Computed values

Nd2MnReGa2 (P-4m2) | PBEsol | density 8.967 g cm⁻³ | mean nearest-neighbour (NN) spacing 2.704 Å | cell parameter a 4.249 Å | c 6.864 Å | ⟨d⟩ from the Ga site to its 4 NNs 2.547 Å
Ni2HfGe2 (I4/mmm) | SevenNet-l3i5 (machine-learned potential) | VRH shear modulus G 26.10 GPa | Hill Young's modulus E_H 74.25 GPa | C11 171.6 GPa | C12 149.8 GPa | C13 144.5 GPa | C33 223.6 GPa
tetragonal TaFeGa5 (#123), (001) biaxial strain, ε_∥ = -2.25%, ε_⊥ = 0 | PBEsol | R at 589 nm 51.46 % | refractive index at a wavelength of 589 nm 3.339 | optical constant k at λ = 589 nm 2.948 | refractive index at a wavelength of 193 nm 1.565 | optical constant k at λ = 193 nm 3.167
trigonal ordered Mg2Sn0.5Si0.5O4 (#156) | PET-OMAD-S (machine-learned potential) | V/N 11.3 A^3/atom